r2SCAN+rVV10 shifted to the HSE06 gap run on GaNb4Te6Se2 (Imm2) finished: refractive index at 589 nm (along a) = 3.35, refractive index at 589 nm (along b) = 3.22, refractive index at 589 nm (along c) = 3.50
r2SCAN shifted to the HSE06 gap run on MgB2S4 (P21/c) finished: refractive index at 589 nm (nearly perpendicular to the bc plane) = 2.27, refractive index at 589 nm (at 5° from c) = 2.27, refractive index at 589 nm (along b) = 2.32
r2SCAN shifted to the HSE06 gap run on Ge(TeO3)2 (P2_1/c) finished: refractive index at 589 nm (along b) = 1.93, refractive index at 589 nm (nearly perpendicular to the ab plane) = 1.94, refractive index at 589 nm (at 3° from a) = 2.00
r2SCAN+U+rVV10 shifted to the HSE06 gap run on Tl3MnBr5 (I4/mcm) finished: refractive index at 589 nm (across c) = 2.29, refractive index at 589 nm (along c) = 2.22
r2SCAN+U shifted to the HSE06 gap run on Na2NiFeF7 weberite finished: refractive index at 589 nm (along a) = 1.50, refractive index at 589 nm (along b) = 1.50, refractive index at 589 nm (along c) = 1.48
r2SCAN+rVV10 shifted to the HSE06 gap run on KYMnS3 (Cmcm) finished: refractive index at 589 nm (along a) = 2.35, refractive index at 589 nm (along b) = 2.14, refractive index at 589 nm (along c) = 2.38
r2SCAN shifted to the HSE06 gap run on neodymium(III) arsenate (I4_1/a) finished: refractive index at 589 nm (across c) = 1.90, refractive index at 589 nm (along c) = 1.88
r2SCAN shifted to the HSE06 gap run on Ba7Ti2Ta4O21 (R-3m) finished: refractive index at 589 nm (across c) = 2.19, refractive index at 589 nm (along c) = 2.09
r2SCAN shifted to the HSE06 gap run on Mn2SiSe4 olivine finished: refractive index at 589 nm (along a) = 2.78, refractive index at 589 nm (along b) = 2.77, refractive index at 589 nm (along c) = 2.90
r2SCAN shifted to the HSE06 gap run on CsSc(CO3)2 (C2/c) finished: refractive index at 589 nm (at 32° from c) = 1.63, refractive index at 589 nm (along b) = 1.69, refractive index at 589 nm (at 55° from a) = 1.74
r2SCAN+rVV10 shifted to the HSE06 gap run on Tl2InPuCl8 (P2/m) finished: refractive index at 589 nm (at 35° from a) = 1.76, refractive index at 589 nm (along b) = 1.83, refractive index at 589 nm (at 34° from c) = 1.88
r2SCAN shifted to the HSE06 gap run on ordered MgSn0.5Ge0.5P2 (I-4) finished: refractive index at 589 nm (across c) = 3.19, refractive index at 589 nm (along c) = 3.29
r2SCAN+rVV10 shifted to the HSE06 gap run on C16H16N4O4 (P-1) finished: refractive index at 589 nm (at 48° from a) = 1.54, refractive index at 589 nm (at 44° from b) = 2.04, refractive index at 589 nm (at 43° from a) = 2.09
r2SCAN shifted to the HSE06 gap run on Na3Sm2YS6 (C2/m) finished: refractive index at 589 nm (perpendicular to the ab plane) = 2.23, refractive index at 589 nm (along a) = 2.38, refractive index at 589 nm (along b) = 2.38
r2SCAN+rVV10 shifted to the HSE06 gap run on KHg2VBr8 (P-1) finished: refractive index at 589 nm (at 31° from b) = 1.97, refractive index at 589 nm (at 34° from a) = 2.05, refractive index at 589 nm (at 27° from c) = 2.19
r2SCAN shifted to the HSE06 gap run on RaTeO3 (P21/m) finished: refractive index at 589 nm (at 12° from c) = 1.87, refractive index at 589 nm (along b) = 1.99, refractive index at 589 nm (at 28° from a) = 2.01